Calculated properties

FeMn<sub>2</sub>Nb<sub>3</sub> [P4/mmm]
functional: r²SCAN
site moments (Mn): -0.08 μB
site moments (Fe): 1.82 μB

FeZn<sub>4</sub> [I4/m]
functional: r²SCAN
plasma frequency: 4.28 eV
rms Fermi velocity: 4.96 ×10⁵ m/s
resistivity times mean free path: 14.5 ×10⁻¹⁶ Ω m²
lowest plasma frequency: 4.01 eV
highest plasma frequency: 4.77 eV
resistivity times mean free path along best axis: 11.8 ×10⁻¹⁶ Ω m²

In<sub>3</sub>Sn [P4/mmm]
functional: r²SCAN
mean Bader basin volume (In): 25.8 Å³
mean Bader basin volume (Sn): 28.7 Å³

AuGaS<sub>2</sub> [Fdd2]
functional: r²SCAN
electron mass (along a): 0.16 m_e
electron mass (along c): 0.33 m_e
electron mass (along b): 0.53 m_e